Compound & Symmetry & System & Functional & Result \\
\hline
CaCu4Sb2 & R-3m & - & DFT (PBEsol) & enthalpy of formation -0.2 eV atom⁻¹ \\
ordered Hg$_{0.5}$Mg$_{0.5}$Se$_{0.75}$Te$_{0.25}$ & P-4m2 & (100) in-plane biaxial strain of +1.6%, no out-of-plane cell relaxation & hybrid DFT (HSE06) & average nearest-neighbour interatomic distance 2.671 Å; d$_{min}$(Hg–first shell) 2.713 Å; longest Hg bond length in the first coordination shell 2.829 Å \\
LiSr$_4$B$_3$N$_6$ & Im-3m & - & hybrid DFT (HSE06) & calculated lowest direct band-gap energy E$_{dir}$ 4.179 eV \\
ordered MgSn$_{0.5}$Si$_{0.5}$O$_3$ & R3 & - & vdW-DF2 & electron effective mass 0.37 m₀ \\